compound; case; functional; remark; result
Mn diffusion in fcc Cu (bulk); -; r2SCAN; this method missed its lab check; migration barrier of the pair of substitutional Mn and a vacancy on Cu sites 0.76 eV
Mn diffusion along the coincidence interface of Cu(111) with β-Si3N4(0001); matched at 9:1 surface cells, rotated by 0°, Si3N4 strained by -0.3% and -0.3%; RPBE; "the same calculation in r2SCAN missed its lab check; an idealized interface"; "migration barrier of the pair of substitutional Mn and a vacancy on Cu sites (along [-101]) 1.10 eV; migration barrier of the pair of substitutional Mn and a vacancy on Cu sites (along [1-21]) 1.10 eV; migration barrier of the Mn interstitial or interstitialcy (along [-101]) 1.41 eV; migration barrier of the Mn interstitial or interstitialcy (along [1-21]) 1.41 eV"